First-principles data

When a surface Ir atom (bonded to H and 9 Ir; 1.2 Å below the adsorbate-free surface's top heavy atom) beside reacted PH3 (split into HP (on Ir and O), OH (with O from the slab, with no bond to the surface) and H (on Ir)) on (111) surface of iridium with 25% of its fcc hollows occupied by oxygen in a 2×2 superstructure (coverage = 0.98/nm2) is calculated with RPBE ΔSCF on r2SCAN+rVV10 geometries (remark: its lab check passed, but had no case like this; other products may be lower), the core-level Ir 4f7/2 binding energy (from the Fermi level, calibrated to one measured line) is 60.21 eV and the core-level Ir 4f7/2 binding-energy shift (relative to the substrate's own line) is -0.60 eV.